Computed values

Compound, System, Method, Remark, Result
"Si3H8(ads) → SiH3SiHSiH3(ads) + H(ads) on WSi2(112) (tetragonal, Si termination, Br precoverage 6.4 nm⁻²)", slab cell with a surface area of 1.24 nm², rev-vdW-DF2, "this method missed its lab check on clean surfaces' barriers; the surface itself rearranges; the layer has a lower arrangement that the search missed; the layer rearranges into a higher form than its reference, and a lower one may exist", activation barrier from the adsorbed reactant 1.04 eV
reaction Cu(Me-amd)* → Cu* + Me-amd* on Al-terminated θ-CuAl2(001) precovered with 21.9 Cu per nm², "1.46 nm² cell, Me-amd: N,N'-dimethylacetamidinate", harmonic transition-state theory on optB88-vdW//rev-vdW-DF2, "the same calculation in rev-vdW-DF2 missed its lab check on clean surfaces' barriers; the layer has a lower arrangement that the search missed; the barrier may be too high, as the path starts above the reactants' lowest state; the surface itself rearranges; counts from the reactant's rearranged layer; the top may be too high, as its layer is in a higher form than the reactant's; the layer is metastable; may be too fast, as any rise to the separated fragments isn't counted", log10 of the reaction probability per collision from the gas (300 °C) 0.0
reaction HI* → H* + I* on Ru(0001) precovered with 1.3 dmpd per nm², "1.59 nm² cell, dmpd: 2,4-dimethylpentadienyl", optB88-vdW//rev-vdW-DF2, not checked against measurements; an adsorbed state may be short-lived, reaction energy (each species adsorbed separately) -2.23 eV
"monoclinic Ga2O3 (β phase, C2/m) with a substitutional Ce density of 6.3×10²⁰/cm³ (1.67% of the Ga lattice sites)", "periodically repeated neutral dopants, site with 6 O neighbors, r2SCAN lattice constants of the pristine host, no SOC", LAK on r2SCAN geometries, "not checked against measurements; dopant states pin the Fermi level, so the carrier count is an estimate", "band velocity relative to the undoped band's (corrected for the array's band folding, conduction band, at the level that 0.5 electrons per dopant would reach) 0.98; spectral weight kept by the unfolded band (conduction band, at the level that 0.5 electrons per dopant would reach) 95 %; share of the band on Ce (conduction band, at the level that 0.5 electrons per dopant would reach) 0.8 %; share of the band on the replaced atom before doping (conduction band, at the level that 0.5 electrons per dopant would reach) 0.9 %"